Relaxed structures from a DFT study of C on Si's site at the Si core of the Frank partial of vacancy type in SiC (P63mc)

They can include metastable forms and reference structures, such as a clean host or a free molecule. Learned potentials proposed many of the starting structures, and made any amorphous part.

The defect in the dipole's cell (C361Si359), relaxed in r2SCAN:
720
Lattice="15.9459 -19.0004 0.0069 16.0182 19.0004 0.1043 0 0 12.3107" pbc="T T T"
Si 21.266 -10.883 0.047
C 15.938 -9.071 0.034
Si 14.18 -8.366 0.028
Si 19.475 -8.432 0.048
C 14.198 -6.487 0.049
C 21.254 -8.993 0.053
Si 24.799 -8.038 0.071
C 19.482 -6.543 0.065
C 24.8 -6.167 0.072
Si 15.983 -5.928 0.062
Si 21.237 -5.864 0.069
C 16.031 -4.057 0.089
C 21.253 -3.998 0.083
C 10.711 -3.709 0.064
Si 17.793 -3.436 0.088
Si 12.55 -3.337 0.092
Si 22.987 -3.312 0.073
C 17.868 -1.562 0.108
Si 16.128 -0.935 0.126
C 16.118 0.931 0.142
Si 19.488 1.575 0.149
C 8.99 2.864 0.118
C 14.293 3.411 0.143
C 19.475 3.428 0.113
Si 10.734 3.746 0.146
Si 21.24 3.963 0.085
Si 16.029 4.06 0.125
C 10.69 5.605 0.112
Si 7.119 5.747 0.068
C 21.276 5.821 0.106
C 16.011 5.931 0.108
Si 12.458 6.376 0.111
Si 17.769 6.573 0.097
C 7.129 7.655 0.067
C 12.469 8.254 0.095
C 17.769 8.463 0.087
Si 10.661 8.683 0.088
Si 15.992 9.079 0.088
C 10.664 10.565 0.073
C 12.694 -1.51 0.166
Si 10.982 -0.87 0.222
Si 21.358 -0.886 0.153
Si 14.384 1.551 0.176
C 11.046 0.918 0.278
Si 9.225 1.023 0.392
C 21.302 1.005 0.356
Si 6.356 0.23 1.229
C 8 -3.321 1.411
Si 4.458 -2.307 1.431
C 4.494 -0.358 1.359
C 16.783 -16.753 1.492
C 18.619 -14.199 1.53
C 13.228 -14.041 1.524
Si 15.029 -13.489 1.529
C 9.708 -11.134 1.532
Si 13.284 -10.825 1.547
C 7.944 -8.398 1.512
Si 11.515 -8.151 1.546
C 6.166 -5.68 1.486
Si 7.971 -5.228 1.47
C 2.63 -2.903 1.463
Si 0.787 0.324 1.455
C 6.351 2.285 1.484
Si 2.665 2.878 1.484
Si 20.408 -13.517 1.553
C 15.041 -11.57 1.551
C 20.403 -11.586 1.578
Si 18.609 -10.994 1.566
C 18.6 -9.094 1.582
C 13.267 -8.932 1.56
C 23.926 -8.746 1.607
Si 16.832 -8.455 1.578
Si 22.12 -8.303 1.597
C 16.845 -6.565 1.598
C 22.119 -6.434 1.607
C 11.521 -6.268 1.56
Si 18.61 -5.936 1.605
Si 13.34 -5.832 1.589
Si 23.866 -5.704 1.61
C 18.644 -4.062 1.624
C 13.399 -3.983 1.627
C 23.841 -3.882 1.613
Si 15.182 -3.417 1.632
Si 20.394 -3.412 1.622
Si 9.819 -3.013 1.606
Si 25.492 -2.961 1.612
C 29.106 -2.931 1.604
C 20.471 -1.553 1.636
Si 24.19 -1.096 1.615
Si 18.713 -0.943 1.649
C 30.887 -0.306 1.586
C 25.043 0.548 1.599
Si 27.113 0.564 1.603
C 27.345 2.523 1.614
Si 29.18 3.023 1.612
C 21.998 3.116 1.644
Si 8.039 3.307 1.632
Si 23.842 3.673 1.624
C 8.031 5.218 1.619
C 23.883 5.55 1.624
C 18.637 5.935 1.64
Si 25.725 5.956 1.628
Si 9.778 6.098 1.643
Si 15.125 6.538 1.646
Si 20.415 6.497 1.634
C 9.799 7.982 1.629
Si 7.983 8.376 1.609
C 15.124 8.423 1.631
C 20.419 8.379 1.623
Si 23.988 8.709 1.624
Si 13.33 8.943 1.631
Si 18.657 9.074 1.624
C 13.32 10.842 1.616
C 18.644 10.972 1.612
Si 11.511 11.301 1.612
Si 22.203 11.408 1.61
Si 16.86 11.632 1.612
C 11.496 13.215 1.606
C 16.843 13.554 1.6
Si 13.216 14.09 1.604
Si 18.64 14.172 1.59
Si 14.968 16.755 1.587
C 15.277 -1.552 1.668
Si 13.549 -0.915 1.702
C 13.568 0.927 1.73
C 18.658 0.925 1.665
Si 16.93 1.563 1.681
C 21.636 1.653 1.655
C 11.68 3.321 1.696
C 16.891 3.44 1.666
Si 13.409 3.991 1.681
Si 18.631 4.069 1.654
C 13.373 5.842 1.653
C 9.953 -1.18 1.792
Si 11.828 1.507 1.792
C 8.767 -0.07 2.042
C 7.286 -0.562 2.611
Si 7.182 -2.513 2.905
Si 3.566 0.305 2.933
C 14.038 -16.69 3.039
Si 15.873 -16.098 3.037
Si 8.847 -7.856 3.048
C 8.834 -5.955 3.026
Si 5.314 -4.95 3.017
C 5.348 -3.005 2.979
C 1.719 -0.325 2.979
C 21.314 1.007 2.954
C 3.588 2.237 3.012
Si 5.405 2.908 3.033
C 15.914 -14.172 3.063
Si 17.714 -13.555 3.072
Si 12.378 -13.301 3.065
C 17.719 -11.635 3.099
C 12.38 -11.387 3.081
Si 15.944 -10.968 3.094
Si 21.266 -10.883 3.125
Si 10.63 -10.583 3.07
C 15.938 -9.071 3.111
C 21.254 -8.993 3.131
C 10.599 -8.688 3.075
Si 14.18 -8.365 3.104
Si 19.475 -8.432 3.126
Si 24.799 -8.038 3.148
C 14.198 -6.487 3.125
C 19.482 -6.543 3.142
C 24.8 -6.167 3.148
Si 15.983 -5.928 3.139
Si 21.237 -5.863 3.147
Si 10.662 -5.574 3.097
Si 26.52 -5.264 3.15
C 10.711 -3.709 3.141
C 26.488 -3.335 3.148
Si 28.15 -2.33 3.141
Si 21.361 -0.882 3.119
C 28.026 -0.265 3.129
Si 29.95 0.359 3.124
C 5.385 4.872 3.084
Si 7.119 5.747 3.146
C 7.129 7.655 3.145
C 21.305 10.838 3.15
Si 19.54 11.583 3.148
C 14.148 13.495 3.143
C 19.53 13.503 3.132
Si 15.93 14.188 3.137
C 15.904 16.117 3.123
Si 17.728 16.75 3.105
C 16.031 -4.057 3.167
C 21.253 -3.997 3.156
Si 17.794 -3.436 3.167
Si 12.55 -3.337 3.171
Si 22.988 -3.312 3.156
C 17.869 -1.562 3.189
C 12.694 -1.511 3.246
C 23.146 -1.414 3.158
Si 16.129 -0.935 3.208
C 16.118 0.931 3.229
Si 19.497 1.575 3.176
C 8.99 2.864 3.196
C 24.687 3.082 3.18
Si 26.538 3.319 3.164
C 14.293 3.411 3.223
C 19.477 3.427 3.193
Si 10.734 3.746 3.225
Si 21.244 3.957 3.205
Si 16.029 4.06 3.207
C 26.594 5.238 3.167
C 10.69 5.605 3.19
C 21.278 5.818 3.161
C 16.01 5.931 3.187
Si 23.073 6.302 3.166
Si 12.458 6.376 3.189
Si 17.769 6.573 3.181
C 23.076 8.183 3.16
C 12.469 8.254 3.173
C 17.769 8.463 3.165
Si 10.66 8.683 3.166
Si 21.324 8.946 3.16
Si 15.992 9.079 3.167
C 10.664 10.565 3.151
C 15.976 10.981 3.154
Si 14.175 11.554 3.153
Si 10.982 -0.87 3.301
Si 24.473 1.265 3.319
Si 14.384 1.551 3.26
C 11.046 0.918 3.359
Si 9.225 1.023 3.471
Si 6.356 0.23 4.306
C 4.494 -0.358 4.436
Si 7.971 -5.228 4.547
C 8 -3.321 4.489
C 2.629 -2.902 4.54
Si 4.458 -2.307 4.508
Si 0.789 0.325 4.529
C 16.785 -16.752 4.568
C 18.62 -14.198 4.607
C 13.237 -14.033 4.6
Si 15.034 -13.485 4.606
Si 20.408 -13.516 4.631
C 15.044 -11.566 4.628
C 9.733 -11.099 4.612
Si 18.61 -10.993 4.644
Si 13.287 -10.82 4.623
C 13.268 -8.929 4.636
C 7.945 -8.394 4.587
Si 11.514 -8.151 4.62
C 11.521 -6.268 4.635
C 6.166 -5.678 4.563
Si 22.246 1.518 4.637
C 6.351 2.286 4.562
Si 2.665 2.879 4.56
C 20.403 -11.585 4.655
C 18.6 -9.092 4.66
C 23.926 -8.744 4.685
Si 16.833 -8.452 4.655
Si 22.119 -8.301 4.676
C 16.848 -6.561 4.675
C 22.118 -6.433 4.686
Si 18.615 -5.928 4.682
Si 13.341 -5.832 4.666
Si 23.867 -5.707 4.687
C 18.654 -4.051 4.7
C 13.4 -3.982 4.705
C 23.843 -3.888 4.69
Si 15.184 -3.417 4.711
Si 20.406 -3.381 4.688
Si 9.819 -3.013 4.684
Si 25.494 -2.97 4.688
C 29.11 -2.931 4.678
C 15.28 -1.552 4.749
C 20.509 -1.502 4.683
Si 24.232 -1.089 4.704
Si 18.741 -0.933 4.719
C 30.893 -0.305 4.657
C 25.326 0.441 4.735
Si 27.21 0.527 4.702
C 18.717 0.932 4.725
C 27.376 2.524 4.693
Si 29.192 3.03 4.691
Si 8.039 3.307 4.71
C 16.896 3.44 4.744
C 22.11 3.362 4.722
Si 23.895 3.808 4.723
Si 18.639 4.059 4.742
C 8.03 5.218 4.697
C 23.939 5.651 4.708
C 13.373 5.842 4.732
C 18.642 5.93 4.719
Si 25.76 6.004 4.712
Si 9.778 6.098 4.721
Si 15.126 6.538 4.725
Si 20.421 6.491 4.713
C 9.798 7.982 4.707
Si 7.983 8.377 4.686
C 15.124 8.424 4.709
C 20.422 8.377 4.698
Si 23.995 8.715 4.7
Si 13.33 8.943 4.709
Si 18.659 9.073 4.701
C 13.32 10.843 4.694
C 18.644 10.972 4.69
Si 11.511 11.302 4.689
Si 22.203 11.41 4.687
Si 16.86 11.633 4.69
C 11.496 13.218 4.682
C 16.843 13.555 4.677
Si 13.217 14.091 4.68
Si 18.64 14.173 4.667
Si 14.972 16.756 4.662
Si 13.552 -0.916 4.782
C 13.571 0.927 4.812
Si 16.965 1.567 4.751
C 11.681 3.321 4.774
Si 13.41 3.991 4.76
C 9.953 -1.181 4.87
Si 11.83 1.506 4.872
C 8.767 -0.071 5.12
C 7.285 -0.562 5.689
Si 7.182 -2.512 5.983
Si 3.566 0.306 6.01
C 14.051 -16.688 6.118
Si 15.878 -16.095 6.115
C 15.918 -14.168 6.14
Si 12.392 -13.289 6.145
Si 8.848 -7.853 6.126
C 8.834 -5.953 6.103
Si 5.314 -4.95 6.095
C 5.347 -3.005 6.056
C 1.72 -0.324 6.056
C 3.588 2.238 6.09
Si 5.405 2.909 6.111
Si 17.716 -13.553 6.15
C 17.72 -11.633 6.176
C 12.391 -11.376 6.16
Si 15.945 -10.965 6.171
Si 21.266 -10.881 6.203
Si 10.642 -10.567 6.152
C 15.938 -9.069 6.188
C 21.254 -8.992 6.209
C 10.603 -8.676 6.156
Si 14.18 -8.363 6.182
Si 19.475 -8.429 6.204
Si 24.8 -8.036 6.226
C 14.199 -6.485 6.203
C 19.483 -6.539 6.22
C 24.802 -6.165 6.226
Si 15.986 -5.926 6.217
Si 21.236 -5.852 6.223
Si 10.663 -5.574 6.175
Si 26.523 -5.259 6.228
C 16.037 -4.054 6.244
C 21.252 -3.982 6.231
C 10.712 -3.709 6.219
Si 17.802 -3.43 6.244
Si 12.551 -3.337 6.249
Si 22.996 -3.309 6.232
C 26.495 -3.328 6.227
Si 28.168 -2.327 6.221
C 23.165 -1.422 6.234
Si 21.373 -0.893 6.24
C 28.106 -0.27 6.218
Si 29.977 0.356 6.209
C 21.294 0.925 6.224
C 24.734 3.109 6.239
Si 26.561 3.333 6.237
C 5.385 4.873 6.162
C 26.617 5.26 6.244
Si 7.119 5.748 6.223
Si 23.081 6.329 6.246
C 7.128 7.656 6.223
C 23.079 8.203 6.241
C 17.771 8.462 6.243
Si 10.66 8.684 6.244
Si 21.325 8.95 6.237
Si 15.993 9.079 6.244
C 10.664 10.566 6.229
C 21.304 10.842 6.227
C 15.976 10.982 6.231
Si 14.175 11.555 6.23
Si 19.54 11.584 6.226
C 14.148 13.496 6.22
C 19.53 13.505 6.209
Si 15.93 14.189 6.214
C 15.905 16.118 6.201
Si 17.729 16.751 6.183
C 17.888 -1.555 6.263
C 12.695 -1.511 6.324
Si 16.144 -0.934 6.283
C 16.144 0.932 6.301
Si 24.497 1.262 6.27
Si 19.567 1.549 6.27
Si 14.4 1.551 6.334
C 8.99 2.863 6.274
C 14.297 3.41 6.3
C 19.501 3.421 6.268
Si 10.735 3.746 6.302
Si 21.266 3.969 6.268
Si 16.034 4.058 6.285
C 10.69 5.605 6.268
C 21.284 5.837 6.251
C 16.013 5.931 6.264
Si 12.458 6.376 6.267
Si 17.773 6.571 6.258
C 12.469 8.255 6.251
Si 10.983 -0.871 6.379
C 11.047 0.917 6.437
Si 9.226 1.023 6.549
Si 6.355 0.23 7.384
C 4.492 -0.357 7.515
C 16.788 -16.75 7.648
C 6.166 -5.678 7.641
Si 7.971 -5.227 7.625
C 8 -3.321 7.567
C 2.629 -2.902 7.619
Si 4.458 -2.306 7.586
Si 0.794 0.325 7.612
C 6.35 2.286 7.64
Si 2.667 2.88 7.639
C 18.62 -14.197 7.685
C 13.244 -14.029 7.679
Si 15.038 -13.482 7.685
Si 20.408 -13.516 7.709
C 15.047 -11.564 7.707
C 20.403 -11.585 7.733
C 9.736 -11.093 7.688
Si 18.61 -10.992 7.722
Si 13.292 -10.817 7.702
C 18.6 -9.091 7.737
C 13.269 -8.925 7.716
Si 16.832 -8.452 7.733
C 7.947 -8.388 7.667
Si 11.516 -8.146 7.702
C 11.522 -6.264 7.715
Si 13.342 -5.831 7.744
C 30.909 -0.304 7.743
C 25.358 0.447 7.742
Si 18.639 14.173 7.745
Si 14.977 16.757 7.743
C 23.925 -8.742 7.762
Si 22.118 -8.297 7.753
C 16.848 -6.562 7.754
C 22.117 -6.426 7.762
Si 18.614 -5.928 7.761
Si 23.868 -5.704 7.765
C 18.653 -4.053 7.779
C 13.403 -3.981 7.783
C 23.847 -3.886 7.769
Si 15.188 -3.416 7.788
Si 20.405 -3.386 7.778
Si 9.819 -3.013 7.761
Si 25.497 -2.962 7.768
C 29.116 -2.934 7.76
C 15.287 -1.55 7.823
C 20.509 -1.525 7.793
Si 24.243 -1.073 7.765
Si 18.751 -0.928 7.804
Si 27.233 0.53 7.753
C 18.723 0.935 7.82
Si 22.277 1.481 7.818
Si 16.981 1.565 7.836
C 27.389 2.531 7.769
Si 29.2 3.033 7.767
Si 8.039 3.308 7.787
C 22.119 3.344 7.797
C 16.902 3.44 7.821
Si 23.902 3.802 7.775
Si 13.412 3.99 7.836
Si 18.65 4.053 7.807
C 8.03 5.219 7.774
C 23.944 5.652 7.779
C 13.373 5.841 7.808
C 18.645 5.929 7.795
Si 25.765 6.009 7.782
Si 9.777 6.099 7.799
Si 15.126 6.538 7.801
Si 20.422 6.501 7.787
C 9.798 7.983 7.784
Si 7.982 8.378 7.764
C 15.125 8.424 7.786
C 20.42 8.385 7.778
Si 23.998 8.723 7.779
Si 13.33 8.944 7.786
Si 18.659 9.076 7.779
C 13.32 10.844 7.772
C 18.643 10.974 7.767
Si 11.511 11.303 7.767
Si 22.203 11.411 7.765
Si 16.859 11.634 7.767
C 11.497 13.219 7.761
C 16.842 13.556 7.755
Si 13.219 14.091 7.759
C 9.952 -1.181 7.947
Si 13.557 -0.916 7.857
C 13.578 0.927 7.885
Si 11.835 1.506 7.947
C 11.682 3.321 7.851
C 8.766 -0.071 8.197
C 7.285 -0.562 8.766
C 5.347 -3.005 9.134
Si 7.182 -2.513 9.061
C 1.72 -0.324 9.139
Si 3.566 0.306 9.091
C 14.05 -16.688 9.198
Si 15.878 -16.095 9.194
C 15.918 -14.169 9.22
Si 17.716 -13.553 9.229
Si 12.39 -13.291 9.22
C 12.389 -11.378 9.237
Si 10.641 -10.567 9.229
C 10.602 -8.677 9.236
Si 8.848 -7.853 9.207
C 8.834 -5.953 9.183
Si 5.314 -4.95 9.173
Si 24.508 1.26 9.194
C 3.588 2.238 9.169
Si 5.405 2.909 9.189
C 5.385 4.873 9.24
C 17.72 -11.633 9.255
Si 15.945 -10.965 9.251
Si 21.266 -10.881 9.28
C 15.938 -9.069 9.267
C 21.254 -8.992 9.286
Si 14.18 -8.363 9.262
Si 19.475 -8.429 9.282
Si 24.8 -8.036 9.304
C 14.199 -6.485 9.282
C 19.483 -6.539 9.298
C 24.801 -6.165 9.305
Si 15.985 -5.926 9.295
Si 21.236 -5.853 9.304
Si 10.663 -5.574 9.254
Si 26.523 -5.26 9.306
C 16.037 -4.054 9.322
C 21.253 -3.983 9.319
C 10.712 -3.709 9.297
Si 17.802 -3.43 9.322
Si 12.551 -3.336 9.325
Si 22.996 -3.31 9.307
C 26.495 -3.329 9.307
Si 28.167 -2.327 9.299
C 17.886 -1.556 9.343
C 23.165 -1.422 9.308
Si 21.375 -0.894 9.346
C 28.099 -0.269 9.291
Si 29.974 0.356 9.287
C 24.724 3.103 9.31
Si 26.558 3.33 9.308
C 19.501 3.422 9.347
Si 21.264 3.972 9.326
C 26.613 5.256 9.319
C 10.69 5.605 9.344
Si 7.119 5.748 9.301
C 21.284 5.839 9.325
C 16.013 5.931 9.341
Si 23.081 6.329 9.314
Si 12.458 6.376 9.344
Si 17.773 6.571 9.33
C 7.128 7.656 9.3
C 23.079 8.202 9.316
C 12.469 8.255 9.328
C 17.771 8.462 9.32
Si 10.66 8.684 9.321
Si 21.324 8.95 9.315
Si 15.993 9.079 9.322
C 10.664 10.566 9.306
C 21.304 10.842 9.306
C 15.976 10.982 9.309
Si 14.175 11.555 9.309
Si 19.54 11.584 9.303
C 14.148 13.496 9.3
C 19.53 13.505 9.287
Si 15.93 14.189 9.294
C 15.905 16.118 9.283
Si 17.729 16.751 9.263
C 12.695 -1.511 9.398
Si 16.143 -0.934 9.361
C 16.142 0.932 9.38
C 21.3 0.928 9.41
Si 14.399 1.551 9.412
Si 19.568 1.552 9.366
C 8.99 2.864 9.351
C 14.297 3.41 9.377
Si 10.734 3.746 9.379
Si 16.034 4.058 9.357
Si 10.983 -0.871 9.454
C 11.046 0.917 9.511
Si 9.225 1.023 9.624
Si 6.356 0.23 10.462
C 8 -3.321 10.644
C 4.494 -0.358 10.593
C 16.784 -16.752 10.728
C 7.945 -8.394 10.747
C 6.166 -5.679 10.719
Si 7.971 -5.228 10.703
C 2.629 -2.903 10.697
Si 4.458 -2.307 10.664
Si 0.788 0.325 10.693
C 6.351 2.286 10.717
Si 2.665 2.879 10.718
C 18.62 -14.199 10.764
C 13.235 -14.035 10.758
Si 15.033 -13.486 10.763
Si 20.408 -13.516 10.787
C 15.043 -11.567 10.785
C 20.403 -11.585 10.811
C 9.732 -11.101 10.763
Si 18.61 -10.993 10.8
Si 13.286 -10.821 10.781
C 18.6 -9.093 10.815
C 13.267 -8.929 10.795
C 23.926 -8.745 10.84
Si 16.833 -8.453 10.812
Si 22.119 -8.302 10.83
Si 11.514 -8.151 10.782
C 16.848 -6.562 10.832
C 22.118 -6.433 10.839
C 11.521 -6.268 10.795
Si 18.614 -5.929 10.839
Si 13.341 -5.832 10.823
Si 23.867 -5.707 10.843
C 23.843 -3.889 10.849
Si 9.819 -3.013 10.839
Si 25.495 -2.972 10.848
C 29.109 -2.93 10.841
Si 24.23 -1.097 10.832
C 30.892 -0.305 10.827
C 25.299 0.447 10.766
Si 27.199 0.527 10.81
C 27.371 2.522 10.845
Si 29.19 3.028 10.844
Si 23.891 3.805 10.836
C 23.937 5.648 10.85
Si 7.983 8.377 10.842
C 13.32 10.843 10.849
C 18.644 10.972 10.845
Si 11.511 11.302 10.845
Si 22.203 11.41 10.843
Si 16.86 11.633 10.845
C 11.496 13.218 10.839
C 16.843 13.555 10.833
Si 13.217 14.091 10.838
Si 18.64 14.173 10.824
Si 14.971 16.756 10.823
C 18.653 -4.051 10.859
C 13.4 -3.982 10.86
Si 15.184 -3.417 10.864
Si 20.405 -3.383 10.866
C 15.28 -1.552 10.898
C 20.506 -1.505 10.899
Si 13.552 -0.915 10.933
Si 18.738 -0.934 10.887
C 18.714 0.931 10.911
Si 16.963 1.566 10.918
Si 8.039 3.307 10.865
C 11.68 3.321 10.928
C 16.895 3.44 10.898
C 22.102 3.368 10.876
Si 13.41 3.991 10.912
Si 18.638 4.06 10.875
C 8.031 5.218 10.852
C 13.373 5.842 10.885
C 18.642 5.931 10.872
Si 25.758 6.003 10.855
Si 9.778 6.098 10.876
Si 15.126 6.538 10.877
Si 20.42 6.492 10.862
C 9.798 7.982 10.862
C 15.124 8.423 10.863
C 20.422 8.377 10.858
Si 23.995 8.714 10.858
Si 13.33 8.943 10.863
Si 18.659 9.073 10.856
C 9.953 -1.181 11.024
C 13.57 0.927 10.959
Si 11.83 1.507 11.023
Si 22.206 1.529 11.016
C 8.767 -0.071 11.274
C 7.285 -0.562 11.844
Si 7.182 -2.513 12.139
C 5.348 -3.005 12.212
C 1.719 -0.325 12.215
Si 3.566 0.305 12.168
Si 24.457 1.269 12.197
C 3.588 2.237 12.246
C 14.037 -16.691 12.277
Si 15.872 -16.098 12.272
C 15.914 -14.172 12.297
Si 17.714 -13.555 12.306
Si 12.377 -13.302 12.3
C 17.718 -11.635 12.332
C 12.379 -11.387 12.316
Si 15.943 -10.968 12.328
Si 10.629 -10.583 12.31
C 10.599 -8.688 12.316
Si 8.847 -7.856 12.285
C 8.834 -5.955 12.26
Si 10.662 -5.574 12.332
Si 5.314 -4.951 12.251
Si 5.405 2.908 12.266
C 5.385 4.872 12.318
Si 17.728 16.75 12.34
Si 26.52 -5.265 12.385
C 26.488 -3.336 12.386
Si 28.149 -2.33 12.379
C 23.144 -1.412 12.386
C 28.019 -0.265 12.379
Si 29.948 0.359 12.371
C 24.684 3.081 12.37
Si 26.536 3.319 12.382
C 26.593 5.237 12.396
Si 23.073 6.302 12.395
C 23.076 8.182 12.397
Si 21.324 8.945 12.394
C 21.305 10.838 12.383
C 15.976 10.981 12.387
Si 14.175 11.554 12.386
Si 19.54 11.582 12.381
C 14.148 13.495 12.377
C 19.53 13.503 12.365
Si 15.93 14.188 12.371
C 15.904 16.117 12.359
